Calculated properties

* CaCuVTe<sub>3</sub> [P2<sub>1</sub>/m, monoclinic]: r²SCAN+rVV10 density of states at the Fermi energy 0.48 per eV per atom